Calculated properties

formula; symmetry; system; functional; remark; ω_max(Γ) [cm-1]
O2W; Fm-3m; at 5 gigapascals; PBEsol; without LO-TO splitting; 568
CGaOY; R-3m; -; PBEsol; without LO-TO splitting; 649
MgTiAg4; Cmmm; -; PBEsol; without LO-TO splitting; 258
BiI6InNa2; R3; -; PET-OMAD-S (machine-learned potential); without LO-TO splitting; 133
AlPS4; I-4; +0.5% equibiaxial strain in (001); r2SCAN; without LO-TO splitting; 546
SrMoIr; P4/nmm; -; PBEsol; without LO-TO splitting; 264
Cs4Li4PoTe3; I4mm; -; r2SCAN; without LO-TO splitting; 303
Ag2InZn; R3m; -; PBEsol; without LO-TO splitting; 183